We ran HSE06 on a P–Mg defect pair (PSi–MgSi) in beta-Si₃N₄ (charge 0, spin 1/2, about C1 symmetry, nucleus: P with 4 N at 1.57 to 1.69 Å, part of the defect, 3.56 Å from the atom with the most spin) (remark: the isotropic part lacks core polarization) and found that its ³¹P A-tensor principal component of least magnitude is -3.15 MHz, its median-magnitude eigenvalue of A(³¹P) is -5.50 MHz and its ³¹P A-tensor principal component of greatest magnitude is -5.88 MHz.
When a H–vacancy defect pair (Hᵢ–V_In) in zinc-blende InP in F-43m (charge -1, spin 1/2, about Cs symmetry, nucleus: P with 4 In at 2.56 to 2.57 Å, 4.06 Å from the atom with the most spin, mean of 2 alike) is calculated with HSE06 (remark: the isotropic part lacks core polarization), the ³¹P A-tensor principal component of least magnitude is 17.1 MHz, the median-magnitude eigenvalue of A(³¹P) is 17.7 MHz and the ³¹P A-tensor principal component of greatest magnitude is 65.0 MHz.
We ran HSE06 on Hg substituting for Ga (HgGa) in cubic GaP (charge 0, spin 1/2, about Cs symmetry, nucleus: P with 3 Ga at 2.32 to 2.35 Å and 1 Hg at 2.48 Å, 4.05 Å from the atom with the most spin, mean of 2 alike) (remark: probably depends on the cell's size; sensitive to the k-mesh; the isotropic part lacks core polarization) and found that its ³¹P A-tensor principal component of least magnitude is -12.2 MHz, its median-magnitude eigenvalue of A(³¹P) is -13.5 MHz and its ³¹P A-tensor principal component of greatest magnitude is 57.6 MHz.
When P on Si's site next to P on Si's site in Si2N2O in Cmc21 (charge -1, spin 1/2, about C1 symmetry, nucleus: P with 1 O at 1.62 Å and 1 N at 1.73 Å, part of the defect and with the most spin) is calculated with HSE06 (remark: this charge is never the stable one; the isotropic part lacks core polarization), the ³¹P A-tensor principal component of least magnitude is -59.1 MHz, the median-magnitude eigenvalue of A(³¹P) is -96.1 MHz and the ³¹P A-tensor principal component of greatest magnitude is 806 MHz.